| Formula | Space group | Method | Remark | Energy of mixing from Si2N2O and Ge2N2O in the Cmc21 structure [meV/atom] |
|---|---|---|---|---|
| triclinic SiGe3N4O2 | P1, #1 | DFT-PBEsol | doubtful: it includes the strain energy of another functional's geometry | 2.183 |